TiSiC2 [R3m] | PET-OMat-S (machine-learned potential) | heat of formation: -0.08 eV per atom
RuNi3Ge2Si2 [Pm, No. 6] | GGA-PBE | heat of formation: -0.39 eV per atom
V2CO [R-3m, No. 166] | WC (remark: doubtful: it includes the strain energy of another functional's geometry) | heat of formation: -1.26 eV per atom
Hf3N2 [R3m, No. 160] | GGA-PBEsol | heat of formation: -1.54 eV per atom
spinel CdIn2O4 [Fd-3m, No. 227] | RPBE | heat of formation: -1.33 eV per atom
WMoSb2 [P-6m2] | GGA-PBE | heat of formation: 0.48 eV per atom
Li2Co12As7 [P-6, No. 174] | GGA-PBE | heat of formation: -0.30 eV per atom
Fe6PtNi [P4/mmm, No. 123] | GGA-PBEsol | heat of formation: 0.01 eV per atom